| crystal | space group | system | experiment | theory | remark | result |
|---|---|---|---|---|---|---|
| Ga2AlB5N8 | Pm, No. 6 | neutral missing nitrogen atom (V_N) (site 5 of 8), vs. pure elements, 32 atoms/cell | - | DFT (PBEsol) | - | ΔEf 6.20 eV |
| LaPt intermetallic | Cmcm, No. 63 | neutral missing platinum atom (V_Pt), 24-site supercell | - | DFT (PBEsol) | - | density of states within about 0.4 eV of the Fermi energy 0.728 states/eV per atom |
| corundum-type vanadium(III) oxide | - | (11-20) surface plane, 7.2 Å slab | - | DFT (PBEsol) | doubtful | γ_surf 1.47 J/m2 |
| Nb2MoCo | Fm-3m | (110) surface, 8.8 Å film | - | rev-vdW-DF2 | - | density of states within about 0.2 eV of the Fermi energy 0.945 states/eV per atom; degree of spin polarisation around EF 9.36 %; max. atomic spin moment ms 0.933 μ_B |
| ReSeTe | F-43m, No. 216 | (001) surface plane, 10.2 Å slab | - | DFT (PBEsol) | - | γ_surf 0.63 J/m2 |
| anti-ThCr2Si2-type La2BiO2 | - | neutral missing bismuth atom (V_Bi), vs. pure elements, 25 atoms/cell | - | SevenNet-0 (machine-learned potential) | - | ΔEf 0.28 eV |
| NbIr | P4/mmm | Mn substituting for Nb, 1 in 16 | - | HSE03 | - | density of states within about 0.4 eV of the Fermi energy 0.572 states/eV per atom |
| Ti2W2C3 | C2/m | (001) surface, 15.4 Å film | - | r2SCAN+SOC | - | workfunction 4.07 eV |
| Al6P2As3Sb | P3m1, No. 156 | neutral missing aluminum atom (V_Al) (site 5 of 6), 48-site supercell | - | MS0 | doubtful: the moment doesn't fit the electron count, so bands are partly filled on this k-mesh | net magnetic moment of the simulation cell (spin only) 1.218 μ_B; max. atomic spin moment ms 0.308 μ_B |
| CoRe2O8 | P-3 | neutral Re vacancy, 33-atom cell | - | DFT (LDA) | - | density of states within about 0.4 eV of the Fermi energy 0.302 states/eV per atom; degree of spin polarisation around EF -90.29 %; net magnetic moment of the simulation cell (spin only) 9.984 μ_B; max. atomic spin moment ms 2.590 μ_B |
| ordered Ba0.75Sr0.25 | C2/m, No. 12 | (100) surface plane, 12.2 Å slab | - | DFT (PBEsol) | - | γ_surf 0.36 J/m2 |
| Li4Bi4Se3S | Cm, No. 8 | - | - | DFT (PBEsol) | - | V/N 25.6 Å^3/atom |
| LaRh3Ga2 | P6/mmm | Hg substituting for Ga, 5.56% Hg | - | DFT (r2SCAN) | doubtful | density of states within about 0.4 eV of the Fermi energy 0.463 states/eV per atom |
| Ti2NbSn intermetallic | P4/mmm, No. 123 | neutral missing niobium atom (V_Nb), vs. pure elements, 32 atoms/cell | - | DFT (PBEsol) | - | ΔEf 1.83 eV |
| InAlAsSb | R3m, No. 160 | (11-20) surface plane, 6.5 Å slab | - | DFT (LDA) | doubtful: it includes the strain energy of another functional's geometry | γ_surf 0.65 J/m2 |
| angelellite (Fe4As2O11) | - | tin replacing iron (Sn_Fe) (site 2 of 2), sublattice concentration 1/8 | - | hybrid DFT (HSE06) | not the ground state; doubtful: it includes the strain energy of another functional's geometry | substitution energy 0.94 eV |
| Ta3Mo | - | (100) film, about 9 Å thick ({110} on the underlying cubic axes), with W for the outermost Mo | - | HISS | - | workfunction 5.06 eV |
| Nb8Ir intermetallic | I4/mmm, No. 139 | (100) surface plane, 9.7 Å slab | - | r2SCAN+SOC | - | workfunction 3.72 eV |
| La2PdCuGe2 (lanthanum palladium copper germanide) | P-6m2, No. 187 | neutral native palladium interstitial (Pd_i), vs. pure elements, 24 atoms/cell | - | DFT (PBEsol) | - | ΔEf 0.36 eV |
| Sc2TaCo3 intermetallic | P4/mmm, No. 123 | - | - | DFT (PBEsol) | - | V/N 14.5 Å^3/atom |
| Cs3AuO | P63/mmc | (10-10) surface, 20.1 Å film | - | hybrid DFT (HSE06) | - | calculated E_gap 2.39 eV |
| Ta14WMo | P4/mmm | - | - | DFT (LDA) | - | density of states within about 0.4 eV of the Fermi energy 1.201 states/eV per atom |
| Cd4ZnTe5 | I-4m2 | - | Cd0.8Zn0.2Te (alloy, F-43m): optical gap 1.57 eV (300 K, transmission cut-on energy, optical transmission) | DFT (r2SCAN) | - | calculated widest gap in the density of states around EF 1.214 eV; calculated HOMO-LUMO energy gap ΔEHL 1.214 eV |
| NbGa | I41/amd | (001) surface, 19.7 Å film | - | BLYP | - | density of states within about 0.2 eV of the Fermi energy 0.585 states/eV per atom |